First-principles data

NbPdTe2 (space group P21/c), sheet, 2 layers by HISS => density of electronic states g(E) within roughly 0.2 eV on either side of the Fermi level 0.198 states/eV per atom
TiTaFeCo (space group F-43m) by DFT-PBEsol (remark: without LO-TO splitting) => top zone-centre optical mode 257 cm-1
tetragonal perovskite CsSrCl$_3$ by PBEsol+D3(BJ) => average volume per atom 32.6 Å³ per atom
CuMnSnSe$_4$ (space group Imma), Sn$_{\mathrm{Mn}}^{0}$ defect, 28-atom cell by GAM => density of electronic states g(E) within roughly 0.4 eV on either side of the Fermi level 0.310 states/eV per atom, spin polarization ratio near the Fermi energy 20.16 %, M$_{tot}$ per cell 9.711 Bohr magnetons, largest on-site spin moment 4.085 Bohr magnetons
Cs$_2$TlSb(010) surface (space group Imm2), 9.4 Å film by DFT (r2SCAN) => calculated min. direct gap 0.577 eV
α-cristobalite SiO$_2$(001) surface, 10.6 Å film by N12-SX => calculated E$_{gap}$ 5.65 eV; vs measured: bulk SiO2 (quartz, P3121): band gap 9.0 eV (approximate)
Ag2ZnGeS4 (space group Pmn21) by vdW-DF2 => calculated min. direct gap 0.819 eV; vs measured: Ag2ZnGeS4 (tetragonal, I-42m): band gap 2.5 eV
AgNO$_3$(001) surface (space group P2$_1$2$_1$2), 20.4 Å film by r2SCAN+SOC => CBM depth below vacuum 4.26 eV
CsRb$_2$I$_3$Br$_6$ (space group C2/m) by DFT (r2SCAN) => enthalpy of mixing ΔH$_{mix}$ from the R$\bar{3}$m end members CsIBr$_2$ and RbIBr$_2$ 0.392 meV atom⁻¹
ordered PdIn$_{0.75}$Al$_{0.25}$ (space group R3), Vac$_{\mathrm{Al}}^{0}$ defect, 32-atom cell by r2SCAN+rVV10 => density of electronic states g(E) within roughly 0.4 eV on either side of the Fermi level 0.362 states/eV per atom
Cu2SnBi (space group P-3m1) by MACE-MPA-0 (machine-learned potential) => arithmetic mean of the Voigt and Reuss shear moduli 21.17 GPa, aggregate Young's modulus Y (VRH) 57.23 GPa, elastic modulus C$_{11}$ 89.65 GPa, elastic modulus C$_{12}$ 61.39 GPa, elastic modulus C$_{13}$ 45.47 GPa, elastic modulus C$_{33}$ 95.33 GPa
Pd$_6$CuAl$_2$(001) surface (space group Fmmm), 18.2 Å film by DFT (r2SCAN) => average nearest-neighbor distance 2.537 Å, film thickness t from the outermost nuclear positions 16.24 Å, shortest interatomic distance 2.520 Å